First-principles data

We ran vdW-DF-C09 on substitutional titanium on the vanadium site in Ca2VIr3 (P63/mmc, #194) (1 in every 6 substituted) (remark: doubtful: it includes the strain energy of another functional's geometry) and found that its substitution energy is -0.77 eV.
We ran r2SCAN on P substituting for N (next to 2 In, 2 Sc and 2 Y) in YSc4In3N8 (C2/m) (1 in 16) and found that its substitution energy is 2.97 eV.